* wurtzite GaN (P63mc), S on N's site next to a vacancy of N, net spin 1 μB at charge +1 and 0 μB at charge 0: HISS offset ΔQ of the potential energy curve minima for charge states +1 and 0 2.80 amu^½ Å, largest atom displacement on changing charge state, +1/0 0.19 angstrom
* C (Fd-3m), C_i–Al_C complex, charge -2, Cs symmetry, local vibrational mode: the 2nd highest of 5 found about its light atoms: r2SCAN meta-GGA (remark: the defect has a further local mode, which wasn't calculated) harmonic isotopic shift Δν relative to ¹²C on ¹³C labeling of the defect's C atom -32.6 1/cm
* α-phase AlF3(11-20), ligand transfer F* + SiHCl(CH3)2 → Cl* + SiHF(CH3)2, which hands Cl to a top Al atom (originally bonded to 5 F), 1.39 nm² supercell: RPBE//r2SCAN+rVV10 (remark: not checked against measurements) adsorption energy before reaction (negative if bound) -0.14 eV, reaction energy from the separated reactants to the adsorbed products, before desorption 0.22 eV
* sinoite (Si2N2O), Co_Si defect, charge -1, spin 2, about C1 symmetry, nucleus: Si with 1 O at 1.63 Å and 3 N at 1.68 to 1.74 Å, 2.96 Å from the atom with the most spin: DD-PBE0 on HSE06 geometries (remark: the isotropic part lacks core polarization) isotropic ²⁹Si hyperfine parameter A_iso -0.98 MHz, anisotropic ²⁹Si hyperfine constant b (A∥ = a + 2b) -0.44 MHz
* decomposition of MoI4* to MoI3* + I* over silicon-terminated Mo3Si(110) with preadsorbed chlorine (7.4 atoms/nm²), supercell area of 1.35 nm²: optB88-vdW//rev-vdW-DF2 (remark: the same calculation in rev-vdW-DF2 missed its lab check on clean surfaces' barriers; the layer rearranges into a higher form than its reference, and a lower one may exist) Ea from the adsorbed reactant 0.30 eV
* an N dangling bond (backed by two Ga and one Al) with added F near the interface of Al2O3 on Al0.25Ga0.75N(0001), 1.3 Å into the Al0.25Ga0.75N from interface 2, the N face, (000-1), of Al0.25Ga0.75N against Al2O3: HSE06 hybrid DFT (remark: one site in one model) net spin magnetic moment in charge state 0 0.00 Bohr magnetons, nearest-neighbour distance of the F atom (F–N), q = 0 1.443 angstrom, net atomic charge on the F atom from IAO population analysis, charge state 0 -0.20 e
* GaAs (F-43m) with Hg replacing 3.12% of the Ga atoms (6.9×10²⁰ cm⁻³), periodic dopants in the neutral charge state, lattice vectors of the r2SCAN-relaxed undoped host, spin-orbit effects omitted: HSE06 on r2SCAN geometries (remark: not checked against measurements) no. of itinerant holes per dopant atom 1, calculated intrinsic band gap of the host material 1.304 eV
* H2O2 on F-functionalized α-cristobalite SiO2(101) (4.9 F per nm²), associative (non-dissociative) adsorption at 0.61 nm⁻²: r2SCAN+rVV10 surface deformation energy 0.05 eV, energy cost of distorting the adsorbate from its free geometry to its adsorbed geometry 0.00 eV, interaction energy of adsorbate and substrate frozen in their adsorbed geometries -0.47 eV, adsorption energy contribution from nonlocal vdW correlation -0.14 eV, ΔE_ZPE on adsorption 0.05 eV, highest normal-mode wavenumber of the adsorbate in the harmonic approximation 3749 1/cm
* zinc-blende GaAs (F-43m), Ga on As's site next to Ga on As's site, charge +1, spin 1/2, about Cs symmetry, nucleus: Ga with 4 As at 2.44 to 2.45 Å, 5.72 Å from the atom with the most spin, mean of 2 alike: PBEsol on HSE06 geometries (remark: the ground state is unsure) local spin population from Voronoi analysis 0.021 electrons
* Ge at the coincidence interface of Cu(111) with Ti-terminated TiN(111), one solute atom per 0.66 nm², matched at 4:3 surface cells, rotated by 30°, TiN strained by -2.4% and -2.4%: r2SCAN meta-GGA (remark: this method missed its lab check; an idealized interface, with no sites tried inside the TiN; the conductor would break within itself first) Rice-Wang change in work of separation per solute atom, solute on the TiN fracture surface (negative if embrittling) -0.27 eV, shift in the work of separation per unit interface area due to segregation, for cleavage leaving the solute on TiN -0.07 J/m^2
* Rh at the Cu Σ3 (111)[1-10] symmetric tilt GB (fcc), lowest-energy site, one solute atom per 0.66 nm²: r2SCAN meta-GGA smallest Rh-Cu spacing around the Rh solute 2.55 angstrom, Bader charge on the Rh solute atom -0.42 e, volume of the Voronoi polyhedron around the Rh solute 11.8 Å³
* the product complex of the gas-phase ligand exchange Zr(N(CH3)2)4 + AlH3 → ZrH(N(CH3)2)3 + AlH2(N(CH3)2), singlet: ωB97M-V//ωB97X-D3(BJ) (remark: not checked against measurements) relative enthalpy at 298 K (vs. separated reactants) -179.4 kJ/mol
* amorphous oxide with a metal composition of In:Ga:Zn = 1:1:2, O atom (bonded to 2 Ga and 1 Zn at 1.82 to 1.98 Å), quenched sample no. 8, free of defects: r2SCAN meta-GGA (remark: such values missed their lab check; a learned potential made the glass) ¹⁷O quadrupole coupling C_Q (eQV_zz/h) 5.84 MHz, quadrupolar asymmetry 0.06
* SiH2I2 adsorbate on RuSi(110) in the CsCl structure, terminated by both Ru and Si, carrying 12.3 preadsorbed F per nm², supercell area of 0.97 nm²: rev-vdW-DF2 (remark: the surface itself rearranges; the layer rearranges into a lower form than its reference; an adsorbed state may be short-lived; it may split as it lands; the layer has a lower arrangement that the search missed; may include a further rebuilding of the surface) longest I-Si bond length in the adsorbate 2.44 angstrom, longest Si-H bond length in the adsorbate 1.55 angstrom
* Rh (Fm-3m), adsorbed atomic H on the (111) surface, unreconstructed, with the B step (close-packed, with a triangular microfacet), on the vicinal (332) surface with terraces 12.3 Å wide, one H per 8.0 Å of step, with H at the step, in an hcp hollow, bonded to 1 Rh of the step's edge and 2 Rh of the terrace: DFT (PBEsol) (remark: converged only to about 0.04 eV) WF shift vs. the pristine surface 0.03 eV
* perovskite SrZrO3 with 1 Nb for Zr and 1 N for O in 8 formula units, lowest arrangement found, stress-free, space group P1, pseudocubic axes a ≤ b ≤ c: r2SCAN+rVV10 (remark: not checked against measurements; includes local shifts around the defects) average polar displacement of Zr along a 0.003 angstrom, b component of the average Zr polar displacement 0.001 angstrom, mean Zr polar displacement along the c axis 0.018 angstrom
* NiSi(010) (clean surface, Pnma indexing, b = shortest axis), surface Ni atom (bonded to 4 Si, and to 2 C of the adsorbate; 0.2 Å above the adsorbate-free surface's top heavy atom) beside intact adsorbed CoCp(CO)2, coverage 0.89 × 10¹⁴ cm⁻²: RPBE ΔSCF on r2SCAN+rVV10 geometries (remark: its lab check passed, but had no case like this; the thin slab distorts; the surface is metastable, as it has a lower form; partly dissociated, with a bond stretched by over 18%) EB(Ni 2p3/2) − EB(substrate Ni 2p3/2) -0.55 eV
* OH-terminated bixbyite In2O3(111) with a bridging OH density of 3.4 nm⁻², O atom (bonded to H and C, and to In of the surface; donating an H bond to O) of intact adsorbed HCOOH, coverage 0.56 × 10¹⁴ cm⁻²: r2SCAN ΔSCF on r2SCAN+rVV10 geometries (remark: at best metastable, as a reacted form is lower) binding energy Eb of the oxygen 1s level with respect to the vacuum level of the surface without adsorbates (calibrated to one measured line) 536.47 eV, EB(O 1s) − EB(substrate O 1s) 2.60 eV, initial-state contribution to the substrate-referenced oxygen 1s binding-energy shift 1.14 eV, O 1s XPS shift due to final-state effects, measured from the substrate's own peak 1.46 eV
* H abstraction from CH3OH* forming CH2OH* and H* on Ir(111) functionalized with 1.9 acac per nm², 1.61 nm² cell, acac: acetylacetonate: RPBE//rev-vdW-DF2 (remark: any barrier to entering the layer is left out) transition-state energy referenced to the vapor-phase reactant 0.68 eV
* amorphous oxide of In and Ga in the atomic ratio 1:1, O atom (bonded to 2 In and 1 Ga; 3.39 Å from the defect) at an O vacancy holding one H (charge +1; as H on metal; the missing O was bonded to 3 In and 1 Ga; nearest metals In at 2.0 Å, In at 2.1 Å, Ga at 2.4 Å, In at 2.6 Å and In at 3.8 Å): r2SCAN meta-GGA (remark: such values missed their lab check; a learned potential made the glass) ¹⁷O quadrupole coupling C_Q (eQV_zz/h) 2.99 MHz, quadrupolar asymmetry 0.73
* Al on Zn's site near the interface of amorphous Al2O3 on ZnO(11-20), ZnO side of interface 1, d = 2.3 Å: TASK (remark: one site in one model; shallow levels aren't counted) charge state with the lowest formation energy at every Fermi level in the ZnO gap 1 e
* A-La2O3, Co_La defect, charge 0, spin 2, about Cs symmetry, nucleus: O with 1 Co at 1.83 Å and 3 La at 2.54 to 2.61 Å, 1.83 Å from the atom with the most spin, mean of 2 alike: DD-PBE0 on HSE06 geometries ¹⁷O isotropic hyperfine coupling constant -12.5 MHz, electron–nuclear dipolar coupling constant T for ¹⁷O (A∥ = A_iso + 2T) -1.97 MHz, nuclear quadrupole coupling constant of ¹⁷O -2.08 MHz, local spin population from Voronoi analysis 0.269 electrons
* amorphous In-Ga-Zn oxide (In:Ga:Zn = 5:1:6), O atom (bonded to 2 In and 2 Zn; to 1 In and 3 Zn without the defect; 2.58 Å from the defect) at an O vacancy holding one H (charge +1; as H on metal; the missing O was bonded to 1 In and 2 Zn; nearest metals Zn at 1.9 Å, Zn at 2.0 Å, In at 2.3 Å, Zn at 2.8 Å and Zn at 3.1 Å): HSE06 on r2SCAN geometries (remark: such values missed their lab check; a learned potential made the glass; includes a lasting rearrangement of the glass) ¹⁷O quadrupole coupling C_Q (eQV_zz/h) 1.46 MHz
* Ti-doped Zn2SnO4 (P4122), 12.5% Ti_Zn, 3.1×10²¹ cm⁻³, ordered array of neutral impurities, 6 nearest-neighbor O, pure host's r2SCAN lattice, spin-orbit coupling neglected: r2SCAN meta-GGA (remark: not checked against measurements) host-core-aligned shift of the conduction band minimum (CBM) with doping -0.015 eV, spectral weight retained by the conduction band edge 95 %, Ti character of the CBM 1.9 %, CBM exchange splitting ΔEex (minority − majority) 0.030 eV